{"compound": "MnCo2Al", "space_group": "Fm-3m", "system": "-1.2% biaxial strain in the (111) plane", "method": "DFT (PBEsol)", "lowest zone-center optical phonon frequency (negative if imaginary) [cm⁻¹]": 249.2}
{"compound": "Fe2P-type Pd2Ge", "system": "+3% (0001) biaxial strain", "method": "hybrid DFT (HSE06)", "lowest zone-center optical phonon frequency (negative if imaginary) [cm⁻¹]": 55.20}
{"compound": "FePd2Cu", "space_group": "P4/mmm", "system": "-1.5% uniaxial strain along [001]", "method": "PBEsol+SOC", "D(E) averaged from about 0.2 eV below to about 0.2 eV above EF [states/eV per atom]": 0.726, "maximum spin magnetic moment on a single atom [μ_B]": 3.033, "maximum absolute local orbital moment [μ_B]": 0.073}
{"compound": "ordered Mg0.5Cd0.5O", "space_group": "R3m, rhombohedral", "method": "DFT (PBEsol)", "speed of sound (shear waves, polycrystal) [km s⁻¹]": 2.380, "θD^el [K]": 332.0}
{"compound": "ordered InAs0.75Sb0.25", "space_group": "R3m, rhombohedral", "method": "MACE-MPA-0 (machine-learned potential)", "remark": "without LO-TO splitting", "top zone-centre optical mode [cm⁻¹]": 206}
{"compound": "Ta4Ge3P", "space_group": "C2, monoclinic", "method": "OFR2", "D(E) averaged from about 0.4 eV below to about 0.4 eV above EF [states/eV per atom]": 0.691}
{"compound": "Mg3Cd3S2Se4", "space_group": "P-3m1, trigonal", "method": "DFT (LDA)", "remark": "doubtful: it includes the strain energy of another functional's geometry", "E_form [eV per atom]": -0.87}
{"compound": "Al3CuTi2", "space_group": "Cmmm, orthorhombic", "system": "using the Ti2PtAl3 cell parameters", "method": "LDA (VWN)", "D(E) averaged from about 0.2 eV below to about 0.2 eV above EF [states/eV per atom]": 0.571}
{"compound": "ordered Ba0.5Sr0.5F2", "space_group": "P4/mmm, tetragonal", "system": "(1,1) superlattice", "method": "DFT (r2SCAN)", "atomic volume [Å^3/atom]": 17.9}
{"compound": "rubidium hexabromotitanate(IV)", "space_group": "I4/m, tetragonal", "system": "using the Rb2ZrBr6 cell parameters", "method": "DFT (LDA)", "computed bandgap energy [eV]": 1.26}
{"compound": "Zn3Pt", "space_group": "I4/mmm, tetragonal", "method": "optB86b-vdW", "atomic volume [Å^3/atom]": 14.2}
{"compound": "Ag2Al2STeSe2", "space_group": "C2", "system": "+0.5% biaxial strain in the (001) plane", "method": "DFT (r2SCAN)", "longest Ag bond length in the first coordination shell [Å]": 2.787, "perpendicular strain ε⊥ along the (001) normal [%]": -0.608}
{"compound": "Cu3Ag2", "space_group": "R-3m, rhombohedral", "method": "DFT (LDA)", "E_form [eV per atom]": 0.24}
{"compound": "Sc4Ca3O9", "space_group": "R3, rhombohedral", "method": "DFT (r2SCAN)", "atomic volume [Å^3/atom]": 12.9}
{"compound": "Ga2Al3Sb2As3", "space_group": "Cm, monoclinic", "system": "+0.5% (001) biaxial strain", "method": "DFT (LDA)", "computed bandgap energy [eV]": 0.79}
{"compound": "B3P2Bi", "space_group": "P3m1, trigonal", "method": "DFT (r2SCAN)", "theoretical density [g/cm3]": 5.817, "nearest-neighbor distance averaged over all atoms [Å]": 2.028, "a-axis lattice constant [Å]": 3.434, "unit-cell parameter c [Å]": 16.96, "⟨dNN⟩ (Bi site, 4-fold coordination) [Å]": 2.255}